DFT results

ErPd3S4 (Pm-3n, no. 223) was studied in r²SCAN, where its density of states at the Fermi energy equals 0.42 per eV per atom.